Computed values

We ran r2SCAN with HSE06 band edges on an Er_{Y} center in BO₂SeY [Cmc2₁, orthorhombic] (in the growth that favours it most) and found that its formation energy with Fermi level in mid gap is 0.45 eV.
We ran r2SCAN with HSE06 band edges on Nb on Mo's site in MoO3 [P63/m] and found that its unpaired electrons (charge +2) is 1, its unpaired electrons (charge +1) is 0.00, its unpaired electrons (charge 0) is 1 and its unpaired electrons (charge -1) is 0.00.
When Al₂NiO₄ [Imma, orthorhombic] is calculated with r2SCAN+U, the net magnetic moment is 0.0 μB per atom.
When a V_{Al}⁰ center in AlAs₃Sr₃ [Cmce, orthorhombic] (Al-rich) is calculated with r2SCAN+rVV10, the unrelaxed formation energy is 4.12 eV.
When the (001) surface of Zr2Ni2GaBi [I-42d] (ending in 2 Ni over Zr, from the bulk band edges) is calculated with HSE06, the ionization potential is 4.3 eV.
When Sr vacancy in Sr3ZnPtO6 [R-3c] (in the growth that favours it most) is calculated with r2SCAN with HSE06 band edges (remark: further charges may be stable), the formation energy with Fermi level in mid gap is 0.27 eV.
When a Cl_{S} center in sulvanite (Cu₃S₄V) is calculated with r2SCAN with HSE06 band edges, the zero phonon line (electron capture at charge +1) is 1.15 eV, the relaxation energy (electron capture at charge +1) is 0.11 eV, the mean phonon energy (electron capture at charge +1) is 36 meV, the lower bound on the Huang Rhys factor (electron capture at charge +1) is 2.9, the classical barrier to nonradiative capture (electron capture at charge +1) is 2.56 eV and the emission peak if radiative (electron capture at charge +1) is 1.04 eV.
We ran r2SCAN with HSE06 band edges on O₇P₂Si [P6₃/m, hexagonal] (remark: only lower bounds) and found that its p type limit above valence band is 1.17 eV.
We ran r2SCAN with HSE06 band edges on Al on Zr's site in Sr2Zr7O16 [R-3] (site 18f at 0.0 0.37 0.89, in the growth that favours it most) and found that its formation energy with Fermi level at valence band top (charge +2) is 0.40 eV, its formation energy with Fermi level at valence band top (charge 0) is 2.40 eV and its formation energy with Fermi level at valence band top (charge -1) is 3.33 eV.
When the (100) surface of PbC2O4·2H2O [Pnma] (ending in 2 O over 2 H, from the bulk band edges) is calculated with HSE06, the ionization potential is 6.5 eV.
When the (001) surface of MgSe2O5 [Pbcn] (ending in Se over O) is calculated with r2SCAN, the outer atoms move out from slab middle (Se) is -0.01 Å.
We ran r2SCAN on alpha-GeN₂Sr₂ and found that its nearest neighbours (Ge–N) is 1.86 Å and its nearest neighbours (Sr–N) is 2.56 Å.
When Al₅C₃N(11-20) surface [P6₃mc, hexagonal] (outermost layer Al₅C₃N, subsurface Al₅C₃N, from the bulk band edges) is calculated with HSE06, the ionization potential is 4.7 eV.
When the (110) surface of Mg2Si2As3P [C2] (ending in half a plane of As over Mg, from the bulk band edges) is calculated with r2SCAN, the ionization potential is 5.0 eV.
We ran r2SCAN on In₂O₅Ti(001) surface [Pnma, orthorhombic] (outermost layer O, subsurface O and Ti) and found that its surface energy is 1.4 J/m².
When M'-type GdO₄Ta(001) surface (outermost layer O, subsurface O and GdTa, from the bulk band edges) is calculated with HSE06, the ionization potential is 8.6 eV.